Simulation summary

5-layer stack of BN in Ab Ca Ab Bc Cb stacking, stacking written from the bottom layer up, anion sites capitalized | optB86b-vdW (remark: not checked against measurements) | separation of the closest atomic planes of layers 1 and 2 (numbered bottom to top) 3.255 angstrom | separation of the closest atomic planes of layers 2 and 3 (numbered bottom to top) 3.247 angstrom | separation of the closest atomic planes of layers 3 and 4 (numbered bottom to top) 3.251 angstrom | separation of the closest atomic planes of layers 4 and 5 (numbered bottom to top) 3.275 angstrom
4-layer stack of H-MoTe2 in AbA BaB AbA BaB stacking, stacking written from the bottom layer up, anion sites capitalized | rev-vdW-DF2 (remark: not checked against measurements) | separation of the closest atomic planes of layers 1 and 2 (numbered bottom to top) 3.405 angstrom | separation of the closest atomic planes of layers 2 and 3 (numbered bottom to top) 3.410 angstrom | separation of the closest atomic planes of layers 3 and 4 (numbered bottom to top) 3.405 angstrom
5L WSe$_{2}$ (AbA BcB AbA CaC AbA), stacking written from the bottom layer up, anion sites capitalized | rev-vdW-DF2 (remark: not checked against measurements) | separation of the closest atomic planes of layers 1 and 2 (numbered bottom to top) 3.184 angstrom | separation of the closest atomic planes of layers 2 and 3 (numbered bottom to top) 3.184 angstrom | separation of the closest atomic planes of layers 3 and 4 (numbered bottom to top) 3.186 angstrom | separation of the closest atomic planes of layers 4 and 5 (numbered bottom to top) 3.186 angstrom
3-layer WS$_{2}$ with AbA BcB CaC stacking, stacking written from the bottom layer up, anion sites capitalized | LDA (remark: not checked against measurements) | separation of the closest atomic planes of layers 1 and 2 (numbered bottom to top) 2.937 angstrom | separation of the closest atomic planes of layers 2 and 3 (numbered bottom to top) 2.937 angstrom